Computed values

Compound; Space group; Case; Theory; Remark; Result
In₂O₃ (Ia-3) doped with titanium to 4.8×10²⁰ cm⁻³ (1.56% of the indium sites); -; periodic array of neutral dopants, site beside 6 O, at the undoped r2SCAN lattice, site symmetry 2, no spin-orbit coupling; LAK on r2SCAN geometries; "the same calculation in HSE06 missed its lab check; another form is close in energy, and other methods may prefer it"; calculated change in Eg with doping (host-like valence edge to host-like conduction edge) 0.039 eV
amorphous SiO2 of low density; -; reaction Si-O + HCl → Si-Cl + H-O of one molecule with one Si-O bond, at one 1.62 Å bond picked as typical, with the attacked Si bonded to 4 O, and the leaving O to 2 Si at an angle of 123° to the bond; r2SCAN+rVV10; "this method missed its lab check on reaction energies; the glass is a bond-switching model"; "reaction free energy (25 °C, 1 bar of each gas) 1.33 eV; reaction free energy (400 °C, 1 bar of each gas) 1.90 eV; reaction free energy (900 °C, 1 bar of each gas) 2.63 eV"
amorphous InGaZnO₄; -; "In atom (neighbours O at 2.07, 2.12, 2.12 and 2.27 Å; H at 1.80 Å; nearest metal Zn at 2.99 Å; 1.8 Å from the defect) at an O vacancy holding one H (charge 0; as H on metal; the missing O was bonded to 3 In; nearest metals In at 2.0 Å, In at 2.2 Å, In at 2.3 Å, Zn at 3.1 Å and In at 3.1 Å)"; r²SCAN; "a learned potential made the glass; the structure isn't a minimum in HSE06; it may ionize in a larger cell; this form is never the stable one in HSE06"; "s-orbital spin population in the atom's PAW sphere -0.004 electrons; on-site p spin magnetisation within the PAW radius -0.001 electrons; nd↑ − nd↓ in the atom's PAW sphere 0.006 electrons"
pristine (001) facet of C54-type TiSi₂; -; "Se atom (in HSe; bonded to H, and to Si and Ti of the surface) of reacted H2Se (split into HSe (on Si and Ti) and H (on Si and Ti)), coverage 0.64 per nm²"; RPBE ΔSCF on r2SCAN+rVV10 geometries; "not checked against measurements; the thin slab distorts; the surface is metastable, as it has a lower form; other products may be lower"; XPS chemical shift of Se 3d5/2 vs. Se bonded to 2 H in H₂Se(g) (adsorbate-free surface work function added) -3.93 eV
m-hafnium oxide; -; complex formed by a lanthanum-for-hafnium substitution and a zirconium-for-hafnium substitution, net spin 1 μB at charge 0 and 0 μB at charge -1; r²SCAN; "from an extrapolated curve; such values missed their lab check"; "structural relaxation energy of the q = 0 state from the atomic positions of the q = -1 state 0.69 eV; S (q = 0, from the q = -1 geometry) 23"
elementary step SiH₃CH₃* → SiH₂CH₃* + H* on the Si termination of tetragonal MoSi₂(112) at 16.9 nm⁻² F precoverage; -; 1.24 nm² cell; harmonic transition-state theory on optB88-vdW//rev-vdW-DF2; "the same calculation in rev-vdW-DF2 missed its lab check on clean surfaces' barriers; the surface itself rearranges; the layer has a lower arrangement that the search missed; the layer rearranges into a higher form than its reference, and a lower one may exist; may include a further rebuilding of the surface; only an estimate, as no saddle converged"; "log10 of the forward rate constant in s⁻¹ at 200 °C -3.8; log10 of the forward rate constant in s⁻¹ at 300 °C -1.3; log10 of the forward rate constant in s⁻¹ at 400 °C 0.5"
SiO₂ film on (1-100)-oriented 4H-SiC; -; "Si atom (bonded to 3 C at 1.89 to 1.95 Å and 1 Si at 2.51 Å; 1.5 Å from the defect's centre; 1.1 Å into the 4H-SiC from the interface) at an O vacancy (charge 0; 0.3 Å into the amorphous SiO2 from the interface) in a stack"; PBEsol ΔSCF on HSE06 geometries; "atoms' shifts narrowly missed their lab check; one small model of the interface; the frozen core made Si's shifts 12% too large in test molecules"; "ΔBE (Si 2p, same atom, with defect minus without) -0.52 eV; ΔEB^initial(Si 2p) vs. the same atom without the defect -0.12 eV; final-state contribution to the Si 2p core-level shift relative to the same atom without the defect -0.40 eV"
Mg solute at the Σ3 (112)[1-10] STGB in fcc Ir; -; substituting on the most compressed Ir site, one solute atom per 0.72 nm²; r²SCAN; this method missed its lab check; solute segregation energy, referenced to a substitutional site in bulk Ir (negative values favour segregation) 0.27 eV
chlorine-passivated Si₀.₅Ge₀.₅(100)-2×1 surface with a single Cl bonded to every dimer atom; -; "etch step (*Ge)(*Si)GeCl2 + HCl(g) → (*Ge)GeCl3 + *SiH (HCl breaking the Ge-Si back bond; once the site has reacted with 1 HCl), at the Ge that starts bonded to Cl at 2.17, Cl at 2.18, Si at 2.41 and Ge at 2.45 Å, whose 2.41 Å bond breaks, 1.22 nm² cell"; transition-state theory on HSE06-D3(BJ)//r2SCAN+rVV10 with a ωB97M-V cluster correction; "r2SCAN+rVV10 missed its lab check on barriers; a lower path may exist; includes the strain of a crowded layer; one random arrangement of the alloy"; "log10 of the forward rate per vacant site (s⁻¹) from the gas at a reactant partial pressure of 1 Torr and 25 °C -31.8; log10 of the forward rate per vacant site (s⁻¹) from the gas at a reactant partial pressure of 1 Torr and 250 °C -17.1; log10 of the forward rate per vacant site (s⁻¹) from the gas at a reactant partial pressure of 1 Torr and 600 °C -9.1; common logarithm of the rate coefficient in s⁻¹ for crossing the barrier from the adsorbed state at 25 °C -25.4; common logarithm of the rate coefficient in s⁻¹ for crossing the barrier from the adsorbed state at 250 °C -9.7"
copper; Fm-3m, #225; Ge_Cu-O_i pair, 108-site supercell, 1.82 Å apart, sharing no host neighbours, O beside 3 Cu; r²SCAN; -; "relaxation volume change ΔV_rel on pairing 2.2 Å3; max. displacement of a matrix atom 0.30 angstrom; Bader charge on Ge 0.50 e; minimum Ge-Cu distance 2.35 angstrom; off-center displacement of Ge 0.39 angstrom; Bader charge on O -1.14 e"
cubic yttrium oxide; Ia-3, #206; vacancy on the yttrium sublattice, on the Y site with 6 O neighbours at a mean 2.28 Å, net spin 0 μB at charge -1 and 1 μB at charge -2, in a metastable form at charge -2; HISS; "one charge is never the lowest (negative U); a lower electronic state was found; one vibration describes it poorly; the host also self-traps holes; such barriers missed their lab check, and real ones can be far lower"; ΔEb for hole capture, q = -2 (classical, from potential energy curves along the configuration coordinate) 0.74 eV
m-zirconia; -; carbon at an interstitial site, net spin 1 μB at charge +1 and 0 μB at charge 0; r²SCAN; "one charge is never the lowest (negative U); this method missed its lab check"; "charge-state transition level (+/0) referenced to the VBM 2.87 eV; charge-state transition level (+/0) under the CBM 1.28 eV"
LaCl₃ surface with (10-10) orientation; -; ligand transfer Cl* + Sn(acac)2 → acac* + SnCl(acac), which hands acac to a top La atom (originally bonded to 8 Cl), 1.96 nm² cell; RPBE//r2SCAN+rVV10; "r2SCAN+rVV10 missed its lab check on barriers; a more strongly bound state lies off this path"; highest overall barrier between any state and a later state, with the desorption step counted 0.61 eV
breaking of the Si-Ge bond in a cluster model of SiGe, Si(OH)₃-Ge(GeH₃)₃, on reaction with HF in the aqueous phase; -; 3 further explicit waters, etchant at 1 mol/L, associative path; LC-ωPBE-D3(BJ)/SMD//B3LYP-D4; "this method missed its lab check; the change with temperature is unreliable; ωB97M-V's barriers for Ge and SiGe are far above those from measured etch rates"; log10 of the pseudo-first-order Eyring rate constant per bond in s⁻¹ at 80 °C and 1 mol/L etchant 1.7
zinc selenide; F-43m, #216; in shear on (111) along [11-2], other stresses relaxed; r²SCAN; -; "normal strain εn across the shear plane at γ = 1.4% 0.0 %; normal strain εn across the shear plane at γ = 3.5% 0.0 %; normal strain εn across the shear plane at γ = 7% 0.0 %; normal strain εn across the shear plane at γ = 10.5% 0.0 %; normal strain εn across the shear plane at γ = 14% -0.1 %; normal strain εn across the shear plane at γ = 17.5% -0.2 %"
MoO₂Cl₂ on the clean SrO-terminated tetragonal SrTiO₃(001) surface; -; coverage 0.83 per nm², intact; ωB97M-V//r2SCAN+rVV10; "not checked against measurements; the real surface's reconstruction is left out"; binding energy to the surface (negative if bound) -3.87 eV
gallium arsenide; -; tantalum-for-gallium substitution, in its lowest form at each charge; HSE06; -; triply degenerate eigenvalue of the elastic dipole tensor (q = 0, > 0 for dilatation of the crystal) 3.5 eV
amorphous phase of In-Ga-Zn-O with 5:1:6 cation stoichiometry; -; "O atom (bonded to 1 In and 3 Zn; 2.68 Å from the defect) at interstitial H (charge +1; as a hydroxyl; nearest metals In at 2.6 Å, In at 2.6 Å, Zn at 2.7 Å, Zn at 2.7 Å and In at 3.0 Å)"; HSE06 on r2SCAN geometries; "such values missed their lab check; a learned potential made the glass"; ¹⁷O C_Q -2.31 MHz
amorphous Ga-Zn-O with Ga:Zn = 1:1; -; "O atom (bonded to 3 Ga; 2.62 Å from the defect) at an O vacancy holding two H (charge 0; as two H on metals; the missing O was bonded to 2 Ga and 1 Zn; nearest metals Ga at 1.8 Å, Zn at 2.0 Å, Zn at 3.0 Å, Zn at 3.1 Å and Ga at 3.2 Å)"; HSE06 on r2SCAN geometries; "such values missed their lab check; a learned potential made the glass; includes a lasting rearrangement of the glass"; ¹⁷O C_Q 5.07 MHz
α-Ga₂O₃ (R-3c) doped with Ta on 1.56% of the Ga sites (6.5×10²⁰ cm⁻³); -; periodic array of neutral dopants, at the undoped r2SCAN lattice, site symmetry 1, no spin-orbit coupling; r²SCAN; "the same calculation in HSE06 missed its lab check; another form is close in energy, and other methods may prefer it"; "m*_opt (undoped host, rigid bands, same electron concentration) 0.374 m_e; unscreened Drude plasma frequency of the pure host with equivalent rigid-band electron doping 1.55 eV"
amorphous In-Zn-O with In:Zn = 5:1; -; "Zn atom (bonded to 4 O; 3.04 Å from the defect) at an O vacancy (charge 0; the missing O was bonded to 3 In; nearest metals In at 1.8 Å, In at 1.9 Å, In at 2.4 Å, Zn at 3.0 Å and In at 3.8 Å)"; r²SCAN; "not checked against measurements; a learned potential made the glass; with the core hole its sign may differ"; "initial-state Zn 1s core-level shift (CLS) from the mean Zn binding energy in the defect-free film 0.16 eV; defect-induced initial-state shift in the Zn 1s binding energy of the same atom 0.06 eV"
the gas-phase silylation Pt(CH3)2(cod) + SiH2Cl2 → Pt(SiHCl2)(CH3)(cod) + CH4; -; cod: 1,5-cyclooctadiene; ωB97M-V//ωB97X-D3(BJ); -; "Eckart tunneling correction factor for the highest transition state at 100 °C 1; Eckart tunneling correction factor for the highest transition state at 200 °C 1; Eckart tunneling correction factor for the highest transition state at 300 °C 1; Eckart tunneling correction factor for the highest transition state at 400 °C 1"
O vacancy with added 2 F near the interface of HfO2/SiO2 on Si(001) (model 2); -; 0.0 Å into the Si from interface 1, the upper (001) face of Si against SiO2; HISS; "one site in one model; one charge is only metastable; the same calculation in HSE06 missed its lab check"; "thermodynamic charge-state transition energy (+2/0) from the top of the silicon valence band -0.03 eV; thermodynamic charge-state transition energy (+1/0) from the top of the silicon valence band -0.68 eV"
V interstitial in a-WSi₂; -; relaxed from the largest voids, mean over sites; RPBE on r2SCAN geometries; "not checked against measurements; a learned potential made the glass"; solution energy relative to bulk V -0.60 eV